Task: estimate the DFT-PBE result for BiPb2Sr2As2Cl3 (Cm, #8).
Answer: avg. distance from As to its 6 NNs 3.066 Å and avg. distance from Bi to its 6 NNs 3.335 Å

Q: What does r2SCAN+D3(BJ) give for an ultrathin sheet of BiSbSe3 (R3m, #160) (1-layer)?
A: The calculated smallest valence-to-conduction band gap at the same k-point is 1.280 eV.

Q: What does PET-OMat-S (machine-learned potential) give for a Sn2CuAu(10-10) slab (P-3m1, #164) (3.7 Å thick film)?
A: The E_surf is 0.55 J/m^2.

Task: estimate the DFT (LDA) result for a CdCaF4(100) slab (Pmmn, #59) (7.8 Å thick film) (remark: doubtful: it includes the strain energy of another functional's geometry).
Answer: E_surf 0.75 J/m^2

Q: What does optB88-vdW give for substitutional Sb on the W site (SbW) in WNbSe4 (P-6m2, #187) (1 of 4 replaced) (remark: doubtful: it includes the strain energy of another functional's geometry)?
A: The ΔE_sub is 3.44 eV.

Task: estimate the SevenNet-0+D3(BJ) (machine-learned potential) result for neutral Cu at an interstitial site (Cu(i)) in NbYO4 (P21, #4) (pure-element reservoirs, 24-atom supercell).
Answer: formation enthalpy 2.79 eV

Q: What does DFT-PBE give for HfTi2CN2 (Imm2, #44) (remark: doubtful: it includes the strain energy of another functional's geometry)?
A: The E_f is -1.62 eV per atom.

Task: estimate the HSE06@PBE result for an ultrathin sheet of ordered SnSe0.25S1.75 (P3m1, #156) (2L).
Answer: calculated band-gap energy 2.03 eV

Task: estimate the DFT (r2SCAN) result for a L12-ordered Au3Cu(111) slab (9.2 Å thick film).
Answer: work function φ 4.98 eV

Task: estimate the DFT-PBEsol result for a MoZrP(10-10) slab (P-62m, #189) (6.0 Å thick film) (remark: doubtful).
Answer: density of electronic states g(E) within roughly 0.2 eV on either side of the Fermi level 0.625 states/eV per atom

Task: estimate the MACE-MPA-0 (machine-learned potential) result for a CuCa2O2Cl2(100) slab (I4/mmm, #139) (7.7 Å thick film).
Answer: E_surf 0.61 J/m^2

Task: estimate the DFT-PBE result for BiAl4W4Sb3 (Imm2, #44).
Answer: density 11.04 g/cm^3, average nearest-neighbor distance ⟨d_NN⟩ 2.786 Å, unit-cell parameter a 4.942 Å, unit-cell parameter b 9.888 Å, c lattice constant 8.726 Å and avg. distance from Bi to its 10 NNs 2.917 Å

Q: What does DFT-PBE give for Ni2CuI6 (C2/m, #12) (remark: not the ground state)?
A: The magnetic moment is 0.38 Bohr magnetons per atom.

Q: What does DFT (r2SCAN) give for substitutional B on the Si site (BSi) (site 2 of 2) in MoSiC2 (P3m1, #156) (1 of 8 replaced)?
A: The ΔE_sub is 2.08 eV.

Q: What does WC give for a WZnO4(001) slab (P2/c, #13) (12.3 Å thick film) (remark: doubtful: it includes the strain energy of another functional's geometry)?
A: The E_surf is 1.10 J/m^2.

Q: What does PBE+D3(BJ) give for substitutional Ag on the Zn site (AgZn) in ZnSiSb2 (R3m, #160) (1 of 7 replaced)?
A: The density of electronic states g(E) within roughly 0.4 eV on either side of the Fermi level is 0.272 states/eV per atom.

Q: What does DFT-PBEsol give for a Ni2CeGe2(100) slab (I4/mmm, #139) (8.2 Å thick film)?
A: The density of electronic states g(E) within roughly 0.2 eV on either side of the Fermi level is 1.619 states/eV per atom, the spin polarization around the Fermi energy is 47.89 % and the largest single-site spin moment (m_max) is 0.665 Bohr magnetons.

Task: estimate the DFT (r2SCAN) result for Zn4Cd4Mg2TeS9 (Cm, #8) (dopants close together) (remark: doubtful: the cells may differ in a second way, such as a distortion that only some of them made, so their differences needn't come from the stated change).
Answer: pair interaction energy (negative = attractive) -1.001 eV

Q: What does PET-OMat-S (machine-learned potential) give for PbSnSi4C3Ge3 (Cm, #8)?
A: The Debye characteristic temperature from elastic data is 319.5 K.

Q: What does MACE-MPA-0 (machine-learned potential) give for Ti2AlCuO6 (R3, #146)?
A: The elastic modulus C44 is 61.54 GPa, the Voigt-Reuss-Hill Poisson ratio ν_VRH is 0.325, the isotropic aggregate V_P is 7.905 km/s, the polycrystalline transverse sound velocity is 4.023 km/s and the Debye characteristic temperature from elastic data is 620.6 K.

Q: What does DFT (LDA) give for an Al2AgCo(110) slab (P4/mmm, #123) (8.1 Å thick film)?
A: The density of electronic states g(E) within roughly 0.2 eV on either side of the Fermi level is 0.501 states/eV per atom and the largest single-site spin moment (m_max) is 0.000 Bohr magnetons.

Q: What does DFT-PBEsol give for a MgS(10-10) slab (P63mc, #186) (3.5 Å thick film)?
A: The calculated smallest valence-to-conduction band gap at the same k-point is 3.566 eV.

Task: estimate the rev-vdW-DF2 result for an ultrathin sheet of CuSb4AlTe8 (C2/m, #12) (2L).
Answer: cleavage energy E_cl 0.40 J/m^2

Q: What does HSE06@PBE give for Al2InP3 (Imm2, #44)?
A: The calculated band-gap energy is 2.25 eV.